First-principles data

Compound	Space group	System	Method	Calculated band gap [eV]
TiSSe	P2/m	keeping the HfSSe lattice	PBE+D3(BJ)	0.00
MgCaO2	R-3m	+2% biaxial strain in the (11-20) plane	WC	4.16